Calculated properties

Q: What does PBEsol give for MoSiGe (P3212) (+1.5% biaxial strain parallel to (0001), zero out-of-plane strain)?
A: The lowest optical phonon at the zone centre (negative if imaginary) is 144.9 cm⁻¹.

Task: estimate the r2SCAN result for intermetallic Co3Ag2Cu3 (P3m1).
Answer: lowest optical phonon at the zone centre (negative if imaginary) 31.92 cm⁻¹

Q: What does PBEsol give for the lead zinc selenide PbZnSe2 (Pmn21)?
A: The hole mass (harmonic mean over directions) is 0.587 m_e, the shear modulus (Hill average) is 8.95 GPa, the Young's modulus (Hill average) is 24.05 GPa, the Poisson's ratio (Hill average) is 0.343 and the longitudinal speed of sound in a polycrystal is 2.364 km/s.

Task: estimate the rev-vdW-DF2 result for PtSeTe (C2/m).
Answer: density of states within about 0.2 eV of the Fermi level 0.392 states/eV per atom